[r2SCAN+rVV10 on rev-vdW-DF2 geometries] bare tetragonal SrTiO3(001), SrO-ended, ordered monolayer of the phosphonic acid C4H11O3P (R-PO(OH)2 → RPO3H* + H*, R = butyl, H* on a surface anion), packing density 4.95 molecules/nm², 3 per supercell (remark: this kind of calculation missed its lab check; such changes were mostly too negative): Φ_coated − Φ_uncoated (step in E_vac at zero band bending) = 2.17 eV
[HISS] baddeleyite-type hafnium dioxide, (La_{Hf} + C_{O}) complex, 4-fold Hf-coordinated O site, mean distance 2.20 Å, total magnetic moment 0 μB for q = -1 and 1 μB for q = -2, metastable configuration for q = -1 (remark: a lower electronic state was found; such values missed their lab check): luminescence band width at 0 K for capture of an electron by the defect with charge -1 = 0.48 eV
[harmonic transition-state theory on optB88-vdW//rev-vdW-DF2] elementary step *N2H4 → 2 *NH2 on Mo(110) in the presence of 1.7 preadsorbed C6H6 species per nm², slab area 1.75 × 10⁻¹⁴ cm² per cell (remark: the same calculation in rev-vdW-DF2 missed its lab check on clean surfaces' barriers; any barrier to entering the layer is left out): log₁₀ of the reaction probability per gas-surface collision at 300 °C, without blocking by the layer = 0.0
[DD-r2SCAN] 3C-carborundum [F-43m, No. 216], Mo_{Si}, net magnetization 1 μB (q = +1), 2 μB (q = 0) (remark: such values missed their lab check): vertical optical emission energy, conduction band to defect, charge +1 before capture = 0.95 eV, vertical photoionisation energy for electron release from charge state 0 = 1.62 eV, vertical emission energy for radiative hole capture at charge state 0 = 0.99 eV, vertical absorption energy for exciting a valence band electron to the defect at charge +1 = 1.65 eV
[r2SCAN] GaN (P63mc) with B on 2.78% of the Ga sites (1.2×10²¹ cm⁻³), periodic array of neutral dopants, at the undoped r2SCAN lattice, no spin-orbit coupling (remark: not checked against measurements): ΔEV on doping (host-core aligned) = 0.018 eV, unfolded spectral weight of the valence band maximum = 96 %, VBM weight on B = 0.1 %, EC(doped) − EC(undoped) with the host cores aligned = -0.035 eV, spectral weight PKm(k) of the conduction band edge state = 99 %, B contribution to the conduction band minimum = 0.9 %
[HSE06] regular Si-Si bond plus added chlorine in the near-interface region of SiO2-covered Si(001) (model 3), z = 1.6 Å into Si, with z = 0 at interface 1 (remark: one site in one model; the passivant doesn't stay bonded at the defect; the defect moves or rebonds away from this site; its depth differs with its charge; this method missed its lab check): +1/0 CTL with respect to the VBM of Si = 0.26 eV, 0/-1 CTL with respect to the VBM of Si = 0.74 eV
[detailed balance with unit sticking on RPBE//rev-vdW-DF2] CHCNH2 adsorbed on Al/Cu-terminated η2-CuAl(001) (axes b < c < a) (remark: the same calculation in rev-vdW-DF2 missed its lab check on binding energies): log10 of the rate constant for desorption in s⁻¹ at 200 °C = -1.9, log10 of the rate constant for desorption in s⁻¹ at 300 °C = 1.6, log10 of the rate constant for desorption in s⁻¹ at 400 °C = 4.0
[ωB97M-V/SMD//B3LYP-D4 with 12 explicit outer waters] [Sn(NH2OH)(OH)(H2O)2]+ in aqueous media, seesaw, singlet, ligand bound by 1 O on N, protonated at amine N; ligand, in any protonation state: hydroxylamine: intrinsic atomic orbital charge summed over the explicit outer waters = 0.14 e
[HSE06] rutile tin(IV) oxide, Hg_{Sn}, charge +1, spin 1/2, about C2h symmetry, nucleus: Sn with 6 O at 2.03 to 2.09 Å, 2.03 Å from the atom with the most spin, mean of 2 alike: Voronoi atomic spin population ρ = -0.002 electrons, Ns↑ − Ns↓ in the atom's PAW sphere = -0.004 electrons, p-orbital spin population in the atom's PAW sphere = -0.002 electrons, d-orbital spin population in the atom's PAW sphere = 0.002 electrons
[ωB97M-V/SMD//B3LYP-D4] third intermediate of the wet etch of Si₃N₄ by aqueous OH⁻, for cleavage of the Si-N bond of the cluster SiF3-N(SiH3)2, 6 further explicit waters, etchant at 1 mol/L, associative path; at this point: adduct: bond order (Wiberg) of the Si–N linkage to the departing fragment = 0.36, intrinsic atomic orbital (IAO) charge on the Si center = 1.91 e, IAO partial charge of the leaving nitrogen atom = -1.10 e
[PBE0-D3(BJ)/SMD//B3LYP-D4] conversion of HOCl and Si(SiH3)4 to HCl and Si(SiH3)3(OSiH3) in an aqueous medium, pure water as a continuum only, non-dissociated solutes at 1 mol/L (remark: checked against only a few measurements): G(products) − G(reactants) at 25 °C = -355.1 kJ/mol
[r2SCAN ΔSCF] Ga-Zn-O in the amorphous phase (Ga:Zn at. ratio 1:2), metal with a share of the trapped electrons at interstitial H (charge -1; with two electrons trapped on metals) (remark: not checked against measurements; a learned potential made the glass; some sites may ionize in a larger cell; most sites include a lasting rearrangement of the glass; most sites are probably less stable than at charge +1): 1σ scatter in ΔEB(Zn 2p) over 38 sites where the atom is Zn = 0.31 eV
[HSE06] C-on-O substitutional defect near the amorphous SiO2/amorphous InGaZnO4 heterointerface, 2.2 angstroms inside the InGaZnO4 (amorphous) from interface 2 (remark: one site in one model; one charge is only metastable; the glass itself may hold the carrier; includes a wider rearrangement of the stack; an unsure charge correction; this method missed its lab check): Fermi level above the amorphous InGaZnO4 VBM at which charge states +6 and +4 have equal formation energy = 3.52 eV, Fermi level above the amorphous InGaZnO4 VBM at which charge states +6 and +2 have equal formation energy = 3.18 eV
[HSE06 on r2SCAN geometries] gallium monoarsenide [F-43m, No. 216], Bi on As's site at the As core of the Lomer edge dislocation, Burgers vector 1/2⟨110⟩, line along ⟨110⟩, glide plane (001), core structure: 5/7 ring, one defect per 16.0 Å of line (remark: the same calculation in r2SCAN missed its lab check in Si; the crystal between the cell's cores is strongly sheared): defect–dislocation binding energy for q = 0, positive for attraction = 0.58 eV
[ωB97M-V/SMD//B3LYP-D4] the second intermediate in the aqueous cleavage of the Ge-Ge bond of GeH2(OH)-GeH3 (a cluster model of germanium) by NH2O⁻, 3 further explicit waters, etchant at 1 mol/L, associative path; at this point: with the bond broken and a new group on the center: intrinsic atomic orbital (IAO) charge on the Ge center = 1.17 e, IAO partial charge of the leaving germanium atom = -0.40 e
[optB88-vdW//rev-vdW-DF2] reaction Ru(CH2CHCH2)2(cod)* → Ru(CH2CHCH2)(CH2CHCH)(cod)* + H* on Ru(0001) precovered with 7.5 CO per nm², 1.59 nm² cell, cod: 1,5-cyclooctadiene (remark: the same calculation in rev-vdW-DF2 missed its lab check on clean surfaces' barriers): reaction barrier measured from the adsorbed reactant = 0.76 eV
[ωB97X-D3(BJ)] TS of the protolysis Ti(CH3)Cl3(g) + HI(g) → TiCl3I(g) + CH4(g), reaction path with spin multiplicity 1: imaginary frequency magnitude = 386 cm⁻¹, Ti–H bond length (additional bond between the reactants) = 2.10 Å, MBO(Ti–H) for the additional bond between reactants 1 and 2 = 0.13, Hirshfeld charge of the first reactant fragment = -0.06 e
[DD-PBE0 on HSE06 geometries] carbon [Fd-3m, No. 227], Se_{C}, charge +1, spin 1/2, about Cs symmetry, nucleus: C with 4 C at 1.52 to 1.57 Å, 2.45 Å from the atom with the most spin, mean of 2 alike: carbon-13 contact hyperfine coupling = 47.6 MHz, ¹³C anisotropic hyperfine parameter b (A∥ = a + 2b) = 0.81 MHz, Voronoi atomic spin population ρ = 0.024 electrons
[r2SCAN with semicore states] In-Ga-O in the amorphous phase (In:Ga at. ratio 1:5), Ga atom (bonded to 5 O at 1.85 to 2.12 Å), sample 3, generated by quenching, no defect introduced (remark: such values missed their lab check; a learned potential made the glass; the sign means little, as η is near 1): quadrupole interaction constant C_Q of the ⁷¹Ga nucleus = 16.7 MHz
[ωB97M-V/SMD//B3LYP-D4 with no outer waters and a literature proton hydration energy] acid ionization of [B(C3H3O4)(OH)2(H2O)] to [B(C3H2O4)(OH)2]⁻ and H⁺ with loss of H2O in aqueous solution, ligand, in any protonation state: malonate (remark: this method missed its lab check; the method's mean absolute error on like measurements is 4.1 log units): ionisation constant pKa at 25 °C = -7.8, standard reaction Gibbs energy at 25 °C = -44.6 kJ/mol
[HSE06 on r2SCAN geometries] Zn2SnO4 (P4122) with 6.25% of the Zn sites occupied by Ti (1.5×10²¹ cm⁻³), r2SCAN cell dimensions of the dopant-free crystal, periodic neutral dopants on 6-coordinate sites with O ligands, local point group 2, spin-orbit effects excluded (remark: not checked against measurements): Ti d-band center (majority spin, in the conduction band) relative to the valence band maximum = 5.76 eV, bottom of the majority-spin Ti d level in the conduction band, above the valence band edge = 5.39 eV, top of the majority-spin Ti d level in the conduction band above the valence band edge = 6.05 eV, filling of the majority-spin Ti d level in the conduction band = 0.0 %, Ti contribution to the Ti d level in the conduction band, majority-spin channel = 64 %
[r2SCAN+rVV10//rev-vdW-DF2] reaction Rh(C2H4)2(acac)* → Rh(C2H4)(acac)* + C2H4* on Rh(211) precovered with 11.2 H per nm², 1.78 nm² cell, acac: acetylacetonate (remark: the same calculation in rev-vdW-DF2 missed its lab check on clean surfaces' barriers; DFT didn't follow the whole path; the slab's lower magnetic state isn't used): reaction barrier measured from the adsorbed reactant = 0.22 eV, apparent activation barrier, referenced to the gas-phase reactant = -2.47 eV
[optB88-vdW//rev-vdW-DF2] reaction Ni(EtCp)2* → Ni(EtCp)* + (EtCp)* on Al/Ni-terminated NiAl(110) precovered with 12.2 Al per nm², slab area 1.64 × 10⁻¹⁴ cm² per cell (remark: the same calculation in rev-vdW-DF2 missed its lab check on clean surfaces' barriers; DFT didn't follow the whole path; it binds differently on the clean surface; the clean surface's value is doubtful): change in transition-state energy from the clean surface, with both energies relative to the gas = -0.50 eV
[ωB97X-D3(BJ)] entrance-channel complex of the protolysis NbCl5(g) + CH3C(O)OH(g) → Nb(CH3C(O)O)Cl4(g) + HCl(g), singlet state: entropy minus the summed entropies of the isolated reactants, all at 1 bar and 298 K = -160.2 J/(mol K), Hirshfeld charge of the first reactant fragment = -0.19 e